Computed values

D03 Ta3W(100) slab, top layer 2 Ta, then TaW by r²SCAN -> work function φ 3.81 eV
orthorhombic ScAu3(010) slab (Pmmn, no. 59), top layer ScAu, then 2 Au by r²SCAN -> work function φ 3.30 eV
trigonal Mg2Rh3Te(11-20) slab (P-3m1, no. 164), top layer Mg2Rh3Te, then Mg2Rh3Te by r²SCAN -> work function φ 4.27 eV
tetragonal Sc5Ag4Zn(001) slab (P4/mmm, no. 123), top layer Ag, then Sc, Ag, Sc, Ag, Sc and Ag by r²SCAN -> work function φ 4.09 eV
monoclinic Bi5Ir2O12(001) slab (C2/m, no. 12), top layer Bi, then 2 O by r²SCAN -> work function φ 3.26 eV
tetragonal Au4Ga3(101) slab (I4/mmm, no. 139), top layer a half layer of Ga, then Au by r²SCAN -> work function φ 4.44 eV
U2O2Cl5 (Cmmm), (100) surface, ending in 2 Cl over U2O2Cl by r²SCAN -> work function φ 6.32 eV
Cu5Sn2Te7 (C2), (112) surface, ending in Cu5Sn over Sn by r²SCAN+rVV10 -> work function φ 4.51 eV
LaRh3 (R-3m), (10-11) surface, ending in half a plane of La over Rh by r²SCAN -> work function φ 2.85 eV
La3Ni4P4O2 (I4/mmm), (001) surface, ending in P over 2 Ni by r²SCAN -> work function φ 5.21 eV
tetragonal Sc2RuIn(101) slab (P4/mmm, no. 123), top layer a half layer of Ru, then Sc by r²SCAN -> work function φ 3.65 eV
hexagonal MoN2 (molybdenum dinitride) (P-6m2, no. 187), (10-10) slab, top layer Mo, then 2 N by r²SCAN -> work function φ 4.48 eV
tetragonal SrPt2Al2(101) slab (I4/mmm, no. 139), top layer a half layer of Sr, then Al by r²SCAN -> work function φ 2.56 eV
cubic Tl (thallium) (Im-3m, no. 229), (110) slab, top layer Tl, then Tl by r²SCAN -> work function φ 3.70 eV [experiment: Tl (β, Im-3m): work function 3.78 eV (polycrystal, 533 K, photoemission)]
orthorhombic La3Mn4Sn4(100) slab (Immm, no. 71), top layer La3Mn4Sn4, then La3Mn4Sn4 by r²SCAN -> work function φ 3.75 eV
orthorhombic TaSn2(010) slab (Fddd, no. 70), top layer Sn, then Ta2Sn2 by r²SCAN -> work function φ 4.12 eV